r2SCAN+U run on LiFeCr4O8 (F-43m) finished: mean net atomic charge of Li from Bader analysis = 0.90 e, mean net atomic charge of Fe from Bader analysis = 1.85 e, mean net atomic charge of Cr from Bader analysis = 1.85 e, mean net atomic charge of O from Bader analysis = -1.27 e
r2SCAN run on potassium protactinium niobium oxide K4Pa3NbO12 (Im-3m) finished: mean net atomic charge of K from Bader analysis = 0.85 e, mean net atomic charge of Pa from Bader analysis = 2.96 e, mean net atomic charge of Nb from Bader analysis = 2.88 e, mean net atomic charge of O from Bader analysis = -1.26 e
r2SCAN+rVV10 run on K2Sb2Se6Ti (C2/m) finished: mean net atomic charge of K from Bader analysis = 0.81 e, mean net atomic charge of Ti from Bader analysis = 1.74 e, mean net atomic charge of Sb from Bader analysis = 1.09 e, mean net atomic charge of Se from Bader analysis = -0.92 e
r2SCAN run on Ti3RuCu2 (P4/mmm) finished: mean net atomic charge of Ti from Bader analysis = 1.32 e, mean net atomic charge of Ru from Bader analysis = -1.55 e, mean net atomic charge of Cu from Bader analysis = -1.20 e
r2SCAN run on holmium cobalt boride HoCo4B (P6/mmm) finished: mean net atomic charge of Ho from Bader analysis = 1.57 e, mean net atomic charge of Co from Bader analysis = -0.27 e, mean net atomic charge of B from Bader analysis = -0.50 e
r2SCAN+rVV10 run on LaAuSnS (R-3m) finished: mean net atomic charge of La from Bader analysis = 1.84 e, mean net atomic charge of Au from Bader analysis = -1.14 e, mean net atomic charge of Sn from Bader analysis = 0.54 e, mean net atomic charge of S from Bader analysis = -1.25 e
r2SCAN run on Pb4Zr3TiO12 (P1) finished: mean net atomic charge of Pb from Bader analysis = 1.39 e, mean net atomic charge of Zr from Bader analysis = 2.65 e, mean net atomic charge of Ti from Bader analysis = 2.34 e, mean net atomic charge of O from Bader analysis = -1.32 e
r2SCAN run on CrFeZn2 intermetallic (P4mm) finished: mean net atomic charge of Cr from Bader analysis = 0.33 e, mean net atomic charge of Fe from Bader analysis = -0.06 e, mean net atomic charge of Zn from Bader analysis = -0.14 e
r2SCAN+U run on yttrium bismuth iron oxide YBiFe2O6 (R3) finished: mean net atomic charge of Y from Bader analysis = 2.25 e, mean net atomic charge of Bi from Bader analysis = 1.96 e, mean net atomic charge of Fe from Bader analysis = 1.89 e, mean net atomic charge of O from Bader analysis = -1.33 e
r2SCAN run on Sr2IrGa7 intermetallic (P-4m2) finished: mean net atomic charge of Sr from Bader analysis = 1.37 e, mean net atomic charge of Ir from Bader analysis = -1.24 e, mean net atomic charge of Ga from Bader analysis = -0.21 e
r2SCAN run on yttrium zinc sulfide Y4ZnS3 (I4/mmm) finished: mean net atomic charge of Y from Bader analysis = 1.70 e, mean net atomic charge of Zn from Bader analysis = -1.87 e, mean net atomic charge of S from Bader analysis = -1.64 e
r2SCAN+U run on SrV3O7 (Pnma) finished: mean net atomic charge of Sr from Bader analysis = 1.69 e, mean net atomic charge of V from Bader analysis = 2.10 e, mean net atomic charge of O from Bader analysis = -1.14 e
r2SCAN+rVV10 run on C28H22Cl2N4O8Re2 (P-1) finished: mean net atomic charge of N from Bader analysis = -1.30 e, mean net atomic charge of H from Bader analysis = 0.09 e, mean net atomic charge of Re from Bader analysis = 1.56 e, mean net atomic charge of C from Bader analysis = 0.39 e, mean net atomic charge of O from Bader analysis = -1.19 e, mean net atomic charge of Cl from Bader analysis = -0.68 e
r2SCAN run on Mg6Ag5Sn intermetallic (Immm) finished: mean net atomic charge of Mg from Bader analysis = 1.55 e, mean net atomic charge of Ag from Bader analysis = -1.54 e, mean net atomic charge of Sn from Bader analysis = -1.59 e
r2SCAN+rVV10 run on Cu5Si2Te7 (C2) finished: mean net atomic charge of Cu from Bader analysis = 0.20 e, mean net atomic charge of Si from Bader analysis = 0.73 e, mean net atomic charge of Te from Bader analysis = -0.35 e
r2SCAN+rVV10 run on ZnBeTe2 (Pna21) finished: mean net atomic charge of Zn from Bader analysis = 0.59 e, mean net atomic charge of Be from Bader analysis = 1.55 e, mean net atomic charge of Te from Bader analysis = -1.07 e
r2SCAN+rVV10 run on KTlS (P21/m) finished: mean net atomic charge of K from Bader analysis = 0.79 e, mean net atomic charge of Tl from Bader analysis = 0.38 e, mean net atomic charge of S from Bader analysis = -1.17 e
r2SCAN run on Sc3Zn5 intermetallic (I4/mmm) finished: mean net atomic charge of Sc from Bader analysis = 1.42 e, mean net atomic charge of Zn from Bader analysis = -0.85 e
r2SCAN run on samarium rhodium boride SmRh4B4 (P42/nmc) finished: mean net atomic charge of Sm from Bader analysis = 1.71 e, mean net atomic charge of Rh from Bader analysis = -0.31 e, mean net atomic charge of B from Bader analysis = -0.12 e
r2SCAN+rVV10 run on radium lanthanum bromide RaLaBr4 (C2/c) finished: mean net atomic charge of Ra from Bader analysis = 1.61 e, mean net atomic charge of La from Bader analysis = 1.47 e, mean net atomic charge of Br from Bader analysis = -0.77 e
r2SCAN run on Nb2FeAu intermetallic (P4/mmm) finished: mean net atomic charge of Nb from Bader analysis = 0.80 e, mean net atomic charge of Fe from Bader analysis = -0.65 e, mean net atomic charge of Au from Bader analysis = -0.95 e
r2SCAN run on chromium iron zinc nitride Cr2FeZnN (P4/mmm) finished: mean net atomic charge of Cr from Bader analysis = 0.83 e, mean net atomic charge of Fe from Bader analysis = 0.40 e, mean net atomic charge of Zn from Bader analysis = -0.41 e, mean net atomic charge of N from Bader analysis = -1.66 e
r2SCAN+rVV10 run on rubidium strontium lanthanum bromide RbSrLaBr6 (P-31c) finished: mean net atomic charge of Rb from Bader analysis = 0.87 e, mean net atomic charge of Sr from Bader analysis = 1.59 e, mean net atomic charge of La from Bader analysis = 2.03 e, mean net atomic charge of Br from Bader analysis = -0.75 e
r2SCAN+rVV10 run on Cs3Pu3SbSe8 (R-3m) finished: mean net atomic charge of Cs from Bader analysis = 0.79 e, mean net atomic charge of Pu from Bader analysis = 1.79 e, mean net atomic charge of Sb from Bader analysis = 1.07 e, mean net atomic charge of Se from Bader analysis = -1.10 e